Simulation summary

1. bare Mo(110) slab, Mo(CO)6 adsorbed on a full inhibitor layer of butylphosphonic acid (bound by BuPO3H2 → PC4H10O3* + ½ H2; 5.9 per nm²), 1.54 nm² cell: r2SCAN+rVV10 minimum O(molecule)–H(inhibitor) distance 2.59 angstrom, height of the precursor Mo atom above the topmost heavy atom of the undisturbed layer 3.9 angstrom, net charge of the adsorbed molecule by Bader charge analysis -0.09 e
2. gas-phase reaction Al(OEt)3 + H2S → Al(OEt)2(SH) + EtOH: CCSD(T)//PBE0-D3(BJ) (remark: not checked against measurements; the saddle lies below the separated products; the reactants first form a complex; the barrier from the reactants' complex may be much higher) single-step enthalpy barrier at 298 K from separated reactants -19.1 kJ/mol
3. alpha-quartz SiO2 [P3221], S on O's site next to interstitial H, charge -1, atom: O with 2 Si at 1.58 to 1.64 Å, 2.2 Å from the defect: HSE06 ΔSCF on r2SCAN geometries (remark: such values missed their lab check) ΔE$_B$(O 1s) relative to the perfect crystal -1.83 eV
4. a-InZnO (In:Zn = 1:3), O atom (bonded to 1 In and 3 Zn; 3.49 Å from the defect) at an O vacancy (charge +2; the missing O was bonded to 2 In and 2 Zn; nearest metals Zn at 1.8 Å, Zn at 2.4 Å, In at 2.6 Å, Zn at 2.6 Å and In at 2.7 Å): r2SCAN (remark: not checked against measurements; a learned potential made the glass; without the cell's charged background, about 0.2 eV higher per unit of positive charge; with the core hole its sign may differ) initial-state O 1s binding energy relative to the average for oxygen in the defect-free film 0.07 eV, initial-state O 1s core-level binding energy shift relative to the same atom in the defect-free structure 0.17 eV
5. amorphous In-Ga-Zn oxide (In:Ga:Zn = 3:1:2), O atom (neighbours Zn at 1.97 Å (which has 4 O), Zn at 2.02 Å (5 O), In at 2.13 Å (3 O), Ga at 2.13 Å (5 O); 3.03 Å from the defect) at an O vacancy (charge +1; the missing O was bonded to 1 In, 2 Ga and 1 Zn; nearest metals In at 1.8 Å, Ga at 2.1 Å, Zn at 2.1 Å, Ga at 2.2 Å and In at 3.8 Å): HSE06 on r2SCAN geometries (remark: not checked against measurements; a learned potential made the glass; it may ionize in a larger cell; this form is never the stable one in HSE06) ¹⁷O isotropic hfcc -47.8 MHz, smallest-magnitude principal value of the ¹⁷O hyperfine tensor -36.8 MHz, ¹⁷O hyperfine coupling A$_{yy}$ (intermediate-magnitude principal value) -36.9 MHz, oxygen-17 principal hyperfine parameter A of largest magnitude -69.6 MHz
6. InGaZnO$_4$ (R3m) containing 1.4×10²¹ cm⁻³ of Sn_Zn defects (11.1% of Zn sites), crystal with Ga and Zn in separate layers, periodic array of neutral dopants, at the undoped r2SCAN lattice, no spin-orbit coupling: HSE06 on r2SCAN geometries (remark: not checked against measurements; its carriers just fill a band of the ordered array, and might be free in a random alloy) ΔE$_V$ on doping (host-core aligned) -0.146 eV, spectral weight P$_{Km}$(k) of the valence band edge state 82 %, Sn-projected weight of the valence-band edge 0.2 %, shift of the conduction band minimum on doping, referenced to the host atomic cores -0.599 eV, spectral weight retained by the conduction band edge 85 %, tin character of the conduction band edge 12 %
7. gaseous HfCl4(py), name: tetrachloro(pyridine)hafnium: ωB97M-V//ωB97X-D3(BJ) cation relaxation energy (E$_{relaxed}$ − E$_{neutral}$ geometry) -0.95 eV, energy of the relaxed anion relative to the anion at the neutral geometry -0.55 eV
8. a-InGaZnO$_4$ (cooling rate 3 K/ps), O atom (bonded to 4 In; 3.39 Å from the defect) at an O vacancy (charge 0; the missing O was bonded to 1 In, 1 Ga and 1 Zn; nearest metals Ga at 1.5 Å, Zn at 1.8 Å, In at 1.8 Å, In at 3.4 Å and Zn at 3.4 Å): LAK on r2SCAN geometries (remark: such values missed their lab check; a learned potential made the glass; the sign means little, as η is near 1) NQCC C_Q for ¹⁷O 1.76 MHz
9. gas-phase reaction H2O + Si(OCH3)(OSiH3)3 → CH3OH + Si(OH)(OSiH3)3, second reactant: a molecular model of a methoxy group; surface modeled: silica: r2SCAN-D4//ωB97X-D3(BJ) (remark: not checked against measurements) H(products) − H(reactants) at 298 K 4.7 kJ/mol
10. isolated neutral Ag–Tl atom pair, lowest electronic state found, relative to the separate atoms: scalar-relativistic MP2 (remark: not checked against measurements) interatomic potential energy U(r) at r = 0.9 Å 503.5 eV, interatomic potential energy U(r) at r = 1 Å 322.3 eV, interatomic potential energy U(r) at r = 1.1 Å 208.9 eV
11. substitutional defect Cr_Mo in an unsupported 2H-MoS$_2$ sheet one monolayer thick: dielectric-dependent range-separated hybrid r2SCAN (remark: such values missed their lab check) (0/1+) donor level above the valence band 0.12 eV, (0/1+) donor level below the conduction band 2.63 eV, vacuum-referenced (+1/0) charge transition level -6.54 eV, (1-/0) acceptor level above the valence band 2.15 eV, (1-/0) acceptor level below the conduction band 0.60 eV, vacuum-referenced (0/-1) charge transition level -4.51 eV
12. a-InGaZnO (In:Ga:Zn = 1:2:1), O atom (bonded to 3 Ga; to 1 In and 2 Ga without the defect; 3.93 Å from the defect) at an O vacancy (charge 0; the missing O was bonded to 3 In and 1 Ga; nearest metals In at 1.3 Å, Ga at 2.0 Å, In at 2.4 Å, In at 2.5 Å and Zn at 3.1 Å): r2SCAN (remark: such values missed their lab check; a learned potential made the glass) NQCC C_Q for ¹⁷O 5.44 MHz, electric field gradient asymmetry parameter 0.58
13. (001) slab in vacuum with 3 cation layers cleaved from bulk α-PbO$_2$-type TiO$_2$ (space group Pbcn), indexed on a 4.5 × 5.5 × 4.9 Å cell, bare: one-shot HSE06 on r2SCAN+rVV10 orbitals and geometries (remark: not checked against measurements; the k-mesh can miss a band edge) IP (average of both sides) 7.67 eV
14. Si2N2O [Cmc21], P on Si's site, charge 0, spin 1/2, about C1 symmetry: PBEsol on HSE06 geometries (remark: this charge is never the stable one) combined contribution of all nitrogen atoms to the net spin magnetisation 0.31 electrons, combined contribution of all oxygen atoms to the net spin magnetisation 0.19 electrons, combined contribution of all phosphorus atoms to the net spin magnetisation 0.43 electrons, combined contribution of all silicon atoms to the net spin magnetisation 0.07 electrons
15. gaseous W(CO)2(NH3), name: amminedicarbonyltungsten: ωB97M-V//ωB97X-D3(BJ) cation relaxation energy (E$_{relaxed}$ − E$_{neutral}$ geometry) -0.30 eV
16. Si, $\mathrm{La_{i}}$ defect, in the lowest form on its migration path: HSE06 (remark: the same calculation in r2SCAN missed its lab check) trace of the relaxation volume tensor for q = +3, E$_F$ at the VBM 38.5 Å^3, relaxation volume in charge state +3 with the Fermi level at the conduction band minimum 29.9 Å^3